Relaxed structures from a DFT study of NH2 adsorbed on bare zinc-blende ZnS(110)

They can include metastable forms and reference structures, such as a clean host or a free molecule. Learned potentials proposed many of the starting structures, and made any amorphous part.

A slab (H2NS30Zn30, net moment 1 μB), relaxed in r2SCAN+rVV10 with the first 24 atoms held:
63
Lattice="11.3905 0 0 0 10.7391 0 0 0 25" pbc="T T F"
S 1.899 3.935 5
S 5.695 3.935 5.001
S 9.492 3.935 5
S 1.899 9.304 5
S 5.695 9.304 5.001
S 9.492 9.304 5
Zn 0 5.002 5.55
Zn 3.797 5.002 5.551
Zn 7.594 5.002 5.551
Zn 0 10.371 5.551
Zn 3.797 10.371 5.551
Zn 7.594 10.371 5.551
S 0 1.351 7.039
S 3.797 1.351 7.039
S 7.594 1.351 7.039
Zn 1.899 2.704 6.959
Zn 5.695 2.704 6.959
Zn 9.492 2.704 6.959
S 0 6.721 7.039
S 3.797 6.72 7.039
S 7.594 6.72 7.039
Zn 1.899 8.074 6.959
Zn 5.695 8.073 6.959
Zn 9.492 8.074 6.959
S 1.895 4.013 8.926
S 5.697 4.014 8.925
S 9.49 4.009 8.936
Zn 3.796 5.373 8.929
Zn 7.594 5.38 8.938
Zn 11.387 5.377 8.936
S 1.895 9.369 8.928
S 5.702 9.369 8.928
S 9.494 9.367 8.936
Zn 0 10.735 8.933
Zn 3.8 10.717 8.933
Zn 7.597 10.735 8.934
S 0.003 1.348 10.829
S 3.802 1.33 10.799
S 7.593 1.35 10.829
S 0.014 6.721 10.837
S 3.793 6.733 10.818
S 7.574 6.734 10.833
Zn 1.923 2.677 10.86
Zn 5.679 2.685 10.865
Zn 9.494 2.693 10.896
Zn 1.914 8.114 10.925
Zn 5.667 8.122 10.929
Zn 9.491 8.065 10.911
Zn 0.001 4.991 12.302
Zn 3.802 5.016 12.28
Zn 7.617 5.009 12.299
Zn -0.001 10.355 12.315
Zn 7.573 10.363 12.32
Zn 3.773 10.641 12.666
S 1.919 3.914 12.84
S 5.7 3.941 12.835
S 9.498 3.924 12.867
S 1.899 9.319 12.869
S 5.663 9.34 12.869
S 9.48 9.306 12.861
N 3.698 1.364 14.034
H 4.385 2.122 14.079
H 2.914 1.594 14.643

A slab (H2NS30Zn30, net moment 1 μB), relaxed in r2SCAN+rVV10 with the first 24 atoms held:
63
Lattice="11.3905 0 0 0 10.7391 0 0 0 25" pbc="T T F"
S 1.899 3.935 5
S 5.695 3.935 5.001
S 9.492 3.935 5
S 1.899 9.304 5
S 5.695 9.304 5.001
S 9.492 9.304 5
Zn 0 5.002 5.55
Zn 3.797 5.002 5.551
Zn 7.594 5.002 5.551
Zn 0 10.371 5.551
Zn 3.797 10.371 5.551
Zn 7.594 10.371 5.551
S 0 1.351 7.039
S 3.797 1.351 7.039
S 7.594 1.351 7.039
Zn 1.899 2.704 6.959
Zn 5.695 2.704 6.959
Zn 9.492 2.704 6.959
S 0 6.721 7.039
S 3.797 6.72 7.039
S 7.594 6.72 7.039
Zn 1.899 8.074 6.959
Zn 5.695 8.073 6.959
Zn 9.492 8.074 6.959
S 1.897 4.014 8.925
S 5.699 4.013 8.926
S 9.495 4.009 8.936
Zn 0.001 5.38 8.938
Zn 3.798 5.373 8.929
Zn 7.598 5.377 8.937
S 1.892 9.369 8.928
S 5.7 9.369 8.928
S 9.49 9.367 8.937
Zn 3.795 10.717 8.932
Zn 7.594 10.735 8.933
Zn 11.388 10.735 8.934
S 3.793 1.33 10.797
S 7.592 1.347 10.829
S 0.002 1.35 10.829
S 0.021 6.735 10.834
S 3.802 6.733 10.819
S 7.581 6.72 10.838
Zn 1.916 2.685 10.865
Zn 5.672 2.676 10.859
Zn 9.491 2.693 10.895
Zn 1.929 8.123 10.93
Zn 5.681 8.114 10.925
Zn 9.495 8.064 10.912
Zn 3.791 5.015 12.28
Zn 7.592 4.989 12.302
Zn 11.368 5.009 12.299
Zn 0.024 10.364 12.321
Zn 7.597 10.354 12.314
Zn 3.826 10.645 12.666
S 1.895 3.939 12.835
S 5.674 3.912 12.84
S 9.487 3.923 12.867
S 1.935 9.344 12.87
S 5.697 9.319 12.869
S 9.507 9.306 12.862
N 3.915 1.364 14.039
H 3.244 2.136 14.079
H 4.693 1.57 14.662

A slab (H2NS30Zn30, net moment 1 μB), relaxed in r2SCAN+rVV10 with the first 24 atoms held:
63
Lattice="11.3905 0 0 0 10.7391 0 0 0 25" pbc="T T F"
S 1.899 3.935 5
S 5.695 3.935 5.001
S 9.492 3.935 5
S 1.899 9.304 5
S 5.695 9.304 5.001
S 9.492 9.304 5
Zn 0 5.002 5.55
Zn 3.797 5.002 5.551
Zn 7.594 5.002 5.551
Zn 0 10.371 5.551
Zn 3.797 10.371 5.551
Zn 7.594 10.371 5.551
S 0 1.351 7.039
S 3.797 1.351 7.039
S 7.594 1.351 7.039
Zn 1.899 2.704 6.959
Zn 5.695 2.704 6.959
Zn 9.492 2.704 6.959
S 0 6.721 7.039
S 3.797 6.72 7.039
S 7.594 6.72 7.039
Zn 1.899 8.074 6.959
Zn 5.695 8.073 6.959
Zn 9.492 8.074 6.959
Zn 3.793 0 8.935
S 1.899 4.005 8.937
S 5.692 4.01 8.928
S 9.494 4.005 8.931
Zn -0.001 5.372 8.934
Zn 3.795 5.375 8.936
Zn 7.596 5.367 8.928
S 1.898 9.372 8.935
S 5.693 9.378 8.924
S 9.496 9.372 8.926
Zn 0 10.738 8.934
Zn 7.599 10.73 8.938
S 3.8 1.347 10.836
S 7.595 1.325 10.815
S 11.386 1.348 10.832
S 3.809 6.737 10.829
S 7.593 6.728 10.818
S 11.376 6.724 10.828
Zn 1.896 2.694 10.902
Zn 5.719 2.683 10.87
Zn 9.47 2.685 10.889
Zn 1.89 8.068 10.906
Zn 5.72 8.108 10.896
Zn 9.474 8.105 10.912
Zn 3.778 5.009 12.295
Zn 7.607 5.01 12.29
Zn 11.382 4.998 12.3
Zn 3.789 10.353 12.312
Zn 11.371 10.362 12.32
Zn 7.62 10.61 12.637
S 5.695 3.947 12.834
S 1.893 3.934 12.863
S 9.485 3.922 12.859
S 1.886 9.3 12.864
S 5.689 9.302 12.869
S 9.476 9.304 12.865
H 6.619 1.907 14.035
N 7.121 1.022 14.164
H 6.919 0.658 15.094
